Calculated properties

compound & space group & method & elastic stiffness coefficient c$_{44}$ [GPa] & Poisson's ratio (Voigt–Reuss–Hill average) & isotropic aggregate V$_{P}$ [km/s] & polycrystalline shear wave velocity [km/s] & θ$_{D}$ from elastic constants [K] \\
\hline
CuInI4 & I-4 & PET-OMat-S+D3(BJ) (machine-learned potential) & 12.60 & 0.260 & 2.166 & 1.234 & 123.1 \\
tetragonal In$_{2}$CS & I$\bar{4}$2d & PET-OMat-S+D3(BJ) (machine-learned potential) & 53.03 & 0.297 & 4.845 & 2.602 & 315.1 \\